Sm$_5$Ni$_{17}$Si$_8$ (Amm2, No. 38) by PBE => formation energy -0.65 eV/atom
HgSeWO6 (P-421m) by rev-vdW-DF2 => formation energy -1.31 eV/atom
K$_2$LiCr$_3$F$_{12}$ (R$\bar{3}$m, No. 166) by PBE+U => formation energy -3.09 eV/atom
ZrSi$_5$N$_8$ (I$\bar{4}$, No. 82) by PET-OMAD-S (machine-learned potential) => formation energy -1.12 eV/atom
MnGe$_4$Se$_2$Te$_3$ (I4mm, No. 107) by PBE => formation energy -0.11 eV/atom
PdNiAu$_2$Sn$_4$ (P$\bar{3}$m1, No. 164) by vdW-DF-C09 => formation energy -0.23 eV/atom
MoAsF (P$\bar{6}$m2, No. 187) by LDA (remark: doubtful: it includes the strain energy of another functional's geometry) => formation energy -0.77 eV/atom
Fe$_3$CoNi (Fmm2, No. 42) by PET-OMat-S (machine-learned potential) => formation energy -0.01 eV/atom